Simulation summary

[DD-PBE0 on HSE06 geometries] bixbyite In2O3, N_O–Mg_In center, charge +2, spin 1, on the In site with 6 O at a mean 2.19 Å, about C1 symmetry, nucleus: In with 5 O at 2.10 to 2.17 Å, 3.47 Å from the atom with the most spin: NQCC of ¹¹⁵In = 244 MHz, Voronoi spin population of the atom = 0.006 electrons